Calculated properties

[r²SCAN+SOC] intermetallic TaGa2Al (I4/mmm, no. 139): formation energy = -0.2 eV/atom
[OFR2] intermetallic Ir2RhAl3 (Cmmm, no. 65): formation energy = -1.0 eV/atom